DFT results

transition-state theory on optB88-vdW//r2SCAN+rVV10 (no better than guessing on published processes) run on bare Co(0001) as against amorphous SiO2 with 4.1 × 10¹⁴ OH/cm², initial uptake of Co(CO)3(NO) with no inhibitor, P_prec = 10 Pa (remark: r2SCAN+rVV10 missed its lab check on sticking probabilities; first steps on ideal surfaces, not a film's selectivity; one patch of a glass that a learned potential made; the slab has a lower form; this approach missed its lab check on selectivity; uptake on Co(0001) may be too high) finished: log10 of the uptake rate on Co(0001) over that on SiO2 (150 °C) = 10.9, log10 of the uptake rate on Co(0001) over that on SiO2 (250 °C) = 9.5, log10 of the uptake rate on Co(0001) over that on SiO2 (350 °C) = 8.5